Computed values

1. monoclinic Na$_{2}$LiScF$_{6}$ (P2$_{1}$/c): r²SCAN V$_{zz}$(Na) -0.64 ×10²¹ V/m², EFG asymmetry parameter η at the Na site 0.71, modulus of the sodium nuclear quadrupole coupling e²Qq/h 1.62 MHz, frequency of the uppermost Na NQR line 0.873 MHz, V$_{zz}$(Li) 0.024 ×10²¹ V/m², EFG asymmetry parameter η at the Li site 0.47
2. cubic SrRh$_{4}$Bi$_{12}$ (Im$\bar{3}$): r²SCAN+rVV10 V$_{zz}$(Sr) 0.00 ×10²¹ V/m², V$_{zz}$(Bi) -30.0 ×10²¹ V/m², EFG asymmetry parameter η at the Bi site 0.22, modulus of the bismuth nuclear quadrupole coupling e²Qq/h 306 MHz, frequency of the uppermost Bi NQR line 50.8 MHz
3. tetragonal Ta$_{3}$Te$_{2}$ (I4/mmm): r²SCAN+rVV10 V$_{zz}$(Te) 9.11 ×10²¹ V/m², EFG asymmetry parameter η at the Te site 0.00
4. trigonal Ba$_{2}$PdGe$_{6}$ (P$\bar{3}$m1): r²SCAN V$_{zz}$(Ba) -1.72 ×10²¹ V/m², EFG asymmetry parameter η at the Ba site 0.00, modulus of the barium nuclear quadrupole coupling e²Qq/h 9.82 MHz, frequency of the uppermost Ba NQR line 4.91 MHz, V$_{zz}$(Pd) -9.30 ×10²¹ V/m², EFG asymmetry parameter η at the Pd site 0.00
5. monoclinic C$_{5}$H$_{9}$NO (P2$_{1}$/c): r²SCAN+rVV10 V$_{zz}$(O) -13.8 ×10²¹ V/m², EFG asymmetry parameter η at the O site 0.38, modulus of the oxygen nuclear quadrupole coupling e²Qq/h 8.55 MHz, frequency of the uppermost O NQR line 2.50 MHz, V$_{zz}$(N) -8.07 ×10²¹ V/m², EFG asymmetry parameter η at the N site 0.13
6. Ca2PdAl12 (P4/nbm): r²SCAN V$_{zz}$(Ca) 0.99 ×10²¹ V/m², EFG asymmetry parameter η at the Ca site 0.54, modulus of the calcium nuclear quadrupole coupling e²Qq/h 0.975 MHz, frequency of the uppermost Ca NQR line 0.203 MHz, V$_{zz}$(Pd) 0.49 ×10²¹ V/m², EFG asymmetry parameter η at the Pd site 0.00
7. hexagonal AlRhO$_{2}$ (P6$_{3}$/mmc): r²SCAN V$_{zz}$(Al) 0.65 ×10²¹ V/m², EFG asymmetry parameter η at the Al site 0.00, modulus of the aluminum nuclear quadrupole coupling e²Qq/h 2.30 MHz, frequency of the uppermost Al NQR line 0.690 MHz, V$_{zz}$(Rh) -8.80 ×10²¹ V/m², EFG asymmetry parameter η at the Rh site 0.00
8. orthorhombic Cs$_{2}$ZnSiS$_{4}$ (Fddd): r²SCAN+rVV10 V$_{zz}$(Cs) 8.87 ×10²¹ V/m², EFG asymmetry parameter η at the Cs site 0.46, modulus of the cesium nuclear quadrupole coupling e²Qq/h 0.736 MHz, frequency of the uppermost Cs NQR line 0.154 MHz, V$_{zz}$(Zn) -1.90 ×10²¹ V/m², EFG asymmetry parameter η at the Zn site 0.19
9. TlHPO3 (P21/c): r²SCAN V$_{zz}$(Tl) -7.00 ×10²¹ V/m², EFG asymmetry parameter η at the Tl site 0.92, V$_{zz}$(H) 2.19 ×10²¹ V/m², EFG asymmetry parameter η at the H site 0.14, modulus of the hydrogen nuclear quadrupole coupling e²Qq/h 0.151 MHz, frequency of the uppermost H NQR line 0.118 MHz
10. Zr2CuAs3 (P-4m2): r²SCAN V$_{zz}$(Zr) 4.50 ×10²¹ V/m², EFG asymmetry parameter η at the Zr site 0.51, modulus of the zirconium nuclear quadrupole coupling e²Qq/h 19.2 MHz, frequency of the uppermost Zr NQR line 5.49 MHz, V$_{zz}$(Cu) 5.52 ×10²¹ V/m², EFG asymmetry parameter η at the Cu site 0.00
11. triclinic C$_{17}$H$_{17}$BrN$_{2}$ (P$\bar{1}$): r²SCAN+rVV10 V$_{zz}$(Br) 73.0 ×10²¹ V/m², EFG asymmetry parameter η at the Br site 0.11, modulus of the bromine nuclear quadrupole coupling e²Qq/h 545 MHz, frequency of the uppermost Br NQR line 273 MHz
12. cubic ZrNi$_{4}$Au (F$\bar{4}$3m): r²SCAN V$_{zz}$(Zr) 0.00 ×10²¹ V/m², V$_{zz}$(Ni) -1.13 ×10²¹ V/m², EFG asymmetry parameter η at the Ni site 0.00, modulus of the nickel nuclear quadrupole coupling e²Qq/h 4.44 MHz, frequency of the uppermost Ni NQR line 2.22 MHz, V$_{zz}$(Au) 0.00 ×10²¹ V/m²